First-principles data

monoclinic RuCo<sub>2</sub>Cu (space group Cm, no. 8) ((100) plane strained biaxially by -1.5%) was studied in GGA-PBE, where its volume equals 12 Å³/atom. InGaAlP3 (space group P3m1) (+2% biaxial strain in the (10-10) plane) was studied in PET-OMat-S (machine-learned potential), where its volume equals 23 Å³/atom. Within SevenNet-0 (machine-learned potential), orthorhombic SrNiPt (space group Imma, no. 74) is found to have a volume of 19 Å³/atom. orthorhombic ordered Hf<sub>0.5</sub>Ti<sub>1.5</sub>N (space group Amm2, no. 38) ((010) plane strained biaxially by +1%) was studied in GGA-PBEsol, where its volume equals 13 Å³/atom. rhombohedral TaSi<sub>4</sub>C<sub>5</sub> (space group R3m, no. 160) was studied in GGA-PBEsol, where its volume equals 11 Å³/atom. Within GGA-PBE, rhombohedral VNbCSi (space group R3m, no. 160) is found to have a volume of 13 Å³/atom. ScBi2AlO6 (space group R3) (+3% biaxial strain in the (0001) plane) was studied in GGA-PBEsol, where its volume equals 13 Å³/atom. Mg4HfTiO8 (space group P2221) (+1.6% biaxial strain in the (001) plane) was studied in r2SCAN meta-GGA, where its volume equals 11 Å³/atom. Within SevenNet-l3i5+D3(BJ) (machine-learned potential), monoclinic CSi<sub>3</sub>O<sub>8</sub> (space group C2, no. 5) is found to have a volume of 12 Å³/atom. Y2ScInN4 (space group C2/m) (+1% biaxial strain in the (100) plane) was studied in PET-MAD-S 1.6 (machine-learned potential), where its volume equals 14 Å³/atom. In3GaN4 (space group Cc) was studied in GGA-PBEsol (remark: doubtful: it relaxed to a cell whose proportions differ from the given one's by over 8%), where its volume equals 14 Å³/atom. rhombohedral ZrVN<sub>2</sub> (space group R-3m, no. 166) (P = 6 GPa) was studied in PET-OMat-S (machine-learned potential), where its volume equals 10 Å³/atom. Within PET-OMat-S (machine-learned potential), Ru3Pt2Ni3 (space group P4mm) is found to have a volume of 13 Å³/atom. Within r2SCAN meta-GGA, W4MoN5 (space group P-6m2) (-0.5% uniaxial strain along [0001]) is found to have a volume of 10 Å³/atom. Within MACE-MPA-0 (machine-learned potential), tetragonal Zr<sub>2</sub>N<sub>2</sub>O (space group I4/mmm, no. 139) is found to have a volume of 18 Å³/atom. Within PET-OMat-S (machine-learned potential), orthorhombic TaNbTi<sub>2</sub>Si<sub>4</sub> (space group Pmmm, no. 47) (P = 2.5 GPa) is found to have a volume of 15 Å³/atom.